Calculations on In3Zn2Ga10P15 (space group P1) (closely spaced impurity pair) with r2SCAN+D3(BJ) (remark: doubtful) yield a binding energy Eb of the defect pair (negative for attraction) of 0.059 eV.
With r2SCAN, we obtain for the (10-10) face of Sc6FeSe2 (space group P-62m) (19.0 Å thick film) a computed energy gap of 0.00 eV.
Calculations on La2FeZnC (space group P4/mmm) with MACE-MPA-0 (machine-learned potential) yield an elastic stiffness constant C44 of 24.34 GPa and a ν_VRH of 0.303.
With SCAN, we obtain for neutral Si_Mg (4-fold site) in Mg4SnSiO8 (space group C2/m) (28-atom supercell, elemental reference states) (remark: doubtful: it includes the strain energy of another functional's geometry) a ΔEf of 4.66 eV.
Calculations on the (010) surface of Nb8Fe (space group Fmmm) (4.8 Å film) with r2SCAN yield a computed energy gap of 0.00 eV.
Calculations on WGe2 (space group P6_222) with r2SCAN yield an elastic stiffness constant C33 of 377.8 GPa, an elastic stiffness constant C44 of 104.8 GPa, a ν_VRH of 0.259, a polycrystalline P-wave velocity of 5.259 km s⁻¹, a vt (polycrystal) of 2.998 km s⁻¹ and a Debye temperature from elastic constants of 401.6 K.
Calculations on neutral Ru_Si in RuCo3Si8 (space group Fmmm) (24 atoms per supercell) with r2SCAN yield an average nearest-neighbor outward relaxation at the defect site of 0.013 Å and a maximum host-atom displacement Δr_max of 0.054 Å.
With r2SCAN, we obtain for Ti3GaAl2 (space group C2/m) a smallest interatomic separation of 2.791 Å.
With PBEsol, we obtain for the (110) face of Li2CaI4 (space group C2/m) (8.6 Å thick film) a computed energy gap of 3.85 eV.
Calculations on the (10-10) face of FeB2 (space group P6_3/mmc) (4.8 Å thick film) with optPBE-vdW yield a workfunction of 4.74 eV.
Calculations on Al_Nb (6-fold site) in Nb3B2 (space group P4/mbm) (substitution level 1/18) with PBEsol yield a density of electronic states g(E) within roughly 0.4 eV on either side of the Fermi level of 0.344 states/eV per atom.
Calculations on Hg_Ag in Sr4PtAg (space group P4/mmm) (substitution level 1/4) with PBEsol yield a density of electronic states g(E) within roughly 0.4 eV on either side of the Fermi level of 0.698 states/eV per atom.